Simulation summary

## GdBaAgTe3 (Cmcm, no. 63)
r²SCAN results
E_f: -1.49 eV/atom